Calculated properties

When Br1 P1 Si1 in #46 is calculated with HSE06@PBE, the theoretical widest gap in the density of states around E_F is 1.654 eV and the theoretical ε(lowest unoccupied) − ε(highest occupied) is 1.654 eV. When a neutral gallium-on-phosphorus antisite (next to 4 Ga) in Ga2 In1 P3 in #186 (cell size N_atoms = 36) is calculated with r2SCAN, the mean radial shift ⟨Δr⟩ of the defect's first neighbours (negative if inward) is 0.068 Å and the maximum atomic displacement in the host lattice is 0.079 Å. When Al4 Ge1 O8(001) in #12 (15.1-Å-thick slab) is calculated with PBE (remark: doubtful: it includes the strain energy of another functional's geometry), the surface energy σ is 1.4 J m-2. When ordered Sr0.25Ca0.25Ba0.5ZrO3 in #139 is calculated with LDA, the conduction-band effective mass is 0.47 m_0. We ran r2SCAN+D3(BJ) on Cd substituting for Al (next to 1 Al and 3 S) in a sheet of Al2SeS (12.5% Cd) (remark: doubtful) and found that its ionization energy is 6.4 eV. We ran HSE06 on the (100) surface of TiSnO4 in Cmmm (10.0 Å film) and found that its theoretical min. direct gap is 2.493 eV. When a neutral gallium interstitial in Al2 Ga3 N1 P4 in #8 (30-atom simulation cell, with respect to the elemental phases) is calculated with PET-OMat-S (machine-learned potential), the defect formation enthalpy ΔH_f is 0.7 eV. When germanium incorporated on the silicon sublattice in Cs2SiF6 (cesium silicofluoride) in #225 (site fraction 1/4) is calculated with PBE, the theoretical widest gap in the density of states around E_F is 6.182 eV and the theoretical ε(lowest unoccupied) − ε(highest occupied) is 6.182 eV.